Simulation summary

[HSE06] monoclinic zirconium dioxide, Rh substitutional on Zr (Rh_Zr), charge +1, spin 1, about C1 symmetry, nucleus: O with 1 Rh at 2.14 Å and 3 Zr at 2.17 to 2.45 Å, 2.14 Å from the atom with the most spin: atomic p spin population ρ_p (PAW sphere) = 0.022 electrons
[HSE06] monoclinic hafnia [P2₁/c], C substitutional on O complexed with a Zr substitutional on Hf (C_O–Zr_Hf), charge +3, spin 1/2, on the O site with 3 Hf at a mean 2.08 Å, about C1 symmetry, nucleus: O with 1 C at 1.38 Å, 1 Hf at 2.19 Å and 1 Zr at 2.22 Å, 1.38 Å from the atom with the most spin: atomic p spin population ρ_p (PAW sphere) = 0.077 electrons